Formula, Symmetry, Case, Method, Remark, Magnetic moment per atom [μB/atom], observed
LuMn6Pb6, P6/mmm, -, DFT (PBE), -, 1.45, -
filled skutterudite Co4SnSb12, -, -, DFT (PBE), -, 0.00, -
SrNiO2, Cmcm, spins alternating (100) planes, DFT (PBEsol), -, 0.00, -
Cu2CoNi, P2/m, -, WC, -, 0.50, -
CuVSSe, Pmm2, -, DFT (LDA), -, 0.50, -
L21 Co2MnGa, -, -, LDA (VWN), -, 1.02, "saturation moment per atom = 1.01 μB (L21, spontaneous magnetisation at 4.2 or 5 K)"
MnZnCo4O8, F-43m, -, PBE+U, -, 0.36, -
EuMn2P2, P-3m1, -, WC, -, 2.07, -
cobaltous iodide (CoI2), P-3m1, -, rev-vdW-DF2, -, 0.33, -
Ca4In2Mn2O11, P4/mmm, -, HSEsol, not the ground state, 0.32, -
Mn3AgN, P-4m2, -, rVV10, -, 0.00, -
Mg16EuAl12, I-43m, -, PBE+U, -, 0.25, -
FeCo3PdNi3, P-4m2, +1.2% uniaxial strain along [001], DFT (LDA), -, 1.20, -
TiCoAs, Pnma, -, DFT (PBE), -, 0.00, -
Fe4Co3Ni, Pmm2, +2% biaxial strain in the (010) plane, DFT (PBE), -, 1.96, -
ReSn2S6, P-3m1, -, DFT (LDA), -, 0.07, -
SrMo2Cr2O9, I4/mmm, -, PBE+U, -, 0.56, -
MoOS, F-43m, +3.6% shear strain between [001] and [110], DFT (LDA), -, 0.66, -
Sc6Ni16Si7, Fm-3m, -, DFT (PBE), -, 0.00, -
α′-CoFe, -, at 7.5 GPa, DFT (PBE), -, 2.22, CoFe (Pm-3m) at ambient pressure: saturation moment per atom = 2.42 μB (ordered alloy)
Fe7Ni, P-6m2, -, r2SCAN+rVV10, -, 2.35, -
Mn2Ni2Ir2O9, P-3c1, -, DFT (r2SCAN), -, 0.67, -
GdGa2AlO6, Cm, -, DFT (PBE), -, 0.70, -
WVS2Te2, P3m1, +1.5% biaxial strain in the (0001) plane, r2SCAN+rVV10, -, 0.16, -
MnVSb2, P-3m1, -, DFT (PBE), -, 1.13, -
Fe3CoNi8, Pmmm, -, DFT (PBEsol), -, 1.21, -
CdMnTe2, Cm, "+1.5% biaxial strain in the (001) plane, other dimensions held", DFT (PBEsol), -, 0.00, -
V4Co7Ge6, Im-3m, -, DFT (PBE), -, 0.31, -
Fe3ZnC, Pm-3m, -0.8% biaxial strain in the (001) plane, DFT (r2SCAN), -, 1.35, -
NiO, Fm-3m, +0.8% biaxial strain in the (110) plane, DFT (PBEsol), not the ground state, 0.81, -
Ti3Mn3Sn2, P-6m2, +1% uniaxial strain along [0001], DFT (PBEsol), doubtful, 0.69, -
Fe2Co3Ni3, P-4m2, -, DFT (r2SCAN), -, 1.60, -